[M08-HX] rhombohedral ordered Ga0.25Al0.75Sb0.25As0.75 in R3m, no. 160, -1.2% [1-100] uniaxial strain: calculated lowest direct band-gap energy E_dir = 3.729 eV
[HSE06] trigonal Tl2O in P-3m1, no. 164: calculated lowest direct band-gap energy E_dir = 1.175 eV
[LDA] tetragonal ordered Mg0.25Cd0.25Zn0.5Te in P-42m, no. 111: calculated lowest direct band-gap energy E_dir = 1.023 eV
[PBEsol] monoclinic GaVO4 in P2/c, no. 13, lattice parameters set to InVO4 values: calculated lowest direct band-gap energy E_dir = 1.593 eV
[HSE06] triclinic CsSnAlF6 in P1, no. 1: calculated lowest direct band-gap energy E_dir = 6.149 eV
[HSE06] trigonal TiSi5C6 in P3m1, no. 156: calculated lowest direct band-gap energy E_dir = 1.982 eV
[HSE06] Al3Ga2Sb2As3 in Cm, -0.5% biaxial strain in the (001) plane: calculated lowest direct band-gap energy E_dir = 1.721 eV, energy relative to the unstrained structure = 0.500 meV per atom, average in-plane stress (tensile positive) = -0.635 GPa
[GW (G0W0 from r²SCAN)] hexagonal ScAgO2 in P6_3/mmc, no. 194, 12 GPa: calculated lowest direct band-gap energy E_dir = 3.998 eV